Calculated properties

Task: estimate the r²SCAN+SOC result for Ba$_4$Ra$_2$As$_3$I$_3$ (P$\bar{1}$, #2) (remark: doubtful: it includes the strain energy of another functional's geometry).
Answer: energy of mixing from Ra2AsI and Ba2AsI in the R-3m structure 2.507 meV/atom